DFT results

hybrid DFT (HSE06) run on Bi1 Cs1 I6 In1 Rb1 (F4̄3m, No. 216) (remark: doubtful: the cell and its end members may not have kept one structure) finished: mixing energy relative to Cs₂InBiI₆ and Rb₂InBiI₆ in the Fm3̄m structure = 0.065 meV atom⁻¹